formula  symmetry  system  theory  remark  density of states within about 0.4 eV of the Fermi level [states/eV per atom]
orthorhombic NiSi (nickel monosilicide)  Pmmn, no. 59  neutral point defect O_{i}, 32-atom cell  DFT (PBEsol)  -  0.291
TaN  P63/mmc  S substituting for N, 25% S  DFT (PBEsol)  -  0.334
trigonal WSiC2  P3m1, no. 156  neutral point defect Si_{W} (site 1 of 2), 32-atom cell  DFT-LDA  -  0.317
cubic In2AgNa3  Fd-3m, no. 227  point defect Au_{Ag}, 1 in 4  r2SCAN meta-GGA  -  0.330
tetragonal Ag3CuHf2Sc2  I4mm, no. 107  -  revPBE  -  1.048
triclinic Sn3AuPtGe5  P1, no. 1  -  DFT (PBE)  -  0.373
tetragonal CrReO6  P4/mmm, no. 123  -  DFT (PBE)  doubtful  0.296
rhombohedral Hg2STe  R3m, no. 160  point defect I_{Te}, 1 in 7  DFT (PBE)  -  0.095